Q: What does vdW-DF-cx give for 1T-PtSe2 (P-3m1) (+1% biaxial strain in the (0001) plane) (remark: without LO-TO splitting)?
A: The highest-frequency Γ mode without LO–TO splitting is 215 1/cm.

Q: What does LDA give for tetragonal KInF4 (I-4m2) (remark: doubtful; without LO-TO splitting)?
A: The highest-frequency Γ mode without LO–TO splitting is 536 1/cm.

Q: What does PBE+D3(BJ) give for BiSbS2I2 (Pmn21) (+1.5% uniaxial strain along [100]) (remark: without LO-TO splitting)?
A: The highest-frequency Γ mode without LO–TO splitting is 310 1/cm.

Q: What does LDA give for cubic Ca3Ga (Fm-3m) (remark: without LO-TO splitting)?
A: The highest-frequency Γ mode without LO–TO splitting is 195 1/cm.

Task: estimate the PET-MAD-S 1.6 (machine-learned potential) result for CsCl-type LuAu (remark: without LO-TO splitting).
Answer: highest-frequency Γ mode without LO–TO splitting 85 1/cm

Task: estimate the MACE-MPA-0 (machine-learned potential) result for tetragonal Sr2TiRuO6 (P4/mmm) (remark: without LO-TO splitting).
Answer: highest-frequency Γ mode without LO–TO splitting 632 1/cm

Task: estimate the MACE-MPA-0 (machine-learned potential) result for trigonal Pb2GeS3 (P3m1) (remark: without LO-TO splitting).
Answer: highest-frequency Γ mode without LO–TO splitting 258 1/cm

Task: estimate the PET-OMat-S (machine-learned potential) result for L12 TiNi3 (Pm-3m) (remark: without LO-TO splitting).
Answer: highest-frequency Γ mode without LO–TO splitting 271 1/cm

Task: estimate the PET-OMat-S (machine-learned potential) result for monoclinic TaMo2Cu2Al6 (Cm) (remark: without LO-TO splitting).
Answer: highest-frequency Γ mode without LO–TO splitting 361 1/cm

Q: What does MACE-MPA-0 (machine-learned potential) give for hexagonal LiCd7 (P-6m2) (remark: without LO-TO splitting)?
A: The highest-frequency Γ mode without LO–TO splitting is 288 1/cm.

Task: estimate the SevenNet-l3i5 (machine-learned potential) result for monoclinic LiAg2 (P2/m) (+1% uniaxial strain along [010]) (remark: without LO-TO splitting).
Answer: highest-frequency Γ mode without LO–TO splitting 353 1/cm

Q: What does PET-OMat-S (machine-learned potential) give for delta-TaN (remark: without LO-TO splitting)?
A: The highest-frequency Γ mode without LO–TO splitting is 392 1/cm.

Q: What does PBEsol give for rhombohedral HgZnSSe (R3m) (remark: without LO-TO splitting)?
A: The highest-frequency Γ mode without LO–TO splitting is 270 1/cm.

Q: What does CHGNet 0.3.0 (machine-learned potential) give for CsCl-type MgLi (remark: without LO-TO splitting)?
A: The highest-frequency Γ mode without LO–TO splitting is 247 1/cm.

Q: What does LDA give for rhombohedral PbCdSe2 (R-3m) (remark: without LO-TO splitting)?
A: The highest-frequency Γ mode without LO–TO splitting is 156 1/cm.

Q: What does GFN1-xTB (tight binding) give for trigonal PtNbS2Se2 (P3m1) (remark: doubtful: it relaxed to a cell whose proportions differ from the given one's by over 8%; without LO-TO splitting)?
A: The highest-frequency Γ mode without LO–TO splitting is 260 1/cm.